1. ordered In0.5Al0.5S [#140], neutral Al interstitial, 32-site supercell: GGA-PBEsol density of electronic states g(E) within roughly 0.4 eV on either side of the Fermi level 0.140 states/eV per atom
2. Pd5PtAs [#123], neutral Pd monovacancy (11-fold site), 28-site supercell: HSE density of electronic states g(E) within roughly 0.4 eV on either side of the Fermi level 0.464 states/eV per atom
3. NiMnS4 [#12]: r2SCAN+rVV10 enthalpy of formation -0.63 eV/atom
4. Mg5AgSn4 [P4/mmm], (110) surface, 9.4 Å film: WC (remark: doubtful: it includes the strain energy of another functional's geometry) surface energy σ 0.64 J/m^2
5. CuCo2Nb2 [#127]: r²SCAN mean atomic volume 13.8 Å³ per atom
6. InCu2Rh [#119], neutral Cu monovacancy (site 2 of 2), 32-site supercell: r²SCAN density of electronic states g(E) within roughly 0.4 eV on either side of the Fermi level 0.365 states/eV per atom
7. Sn6In2CuAu3 [#164]: r²SCAN calculated band gap 0.00 eV
8. Co7Mn [#123], neutral Co monovacancy (site 4 of 4), 32-atom supercell, Co-rich conditions: PET-OMat-S (machine-learned potential) ΔE_f 1.68 eV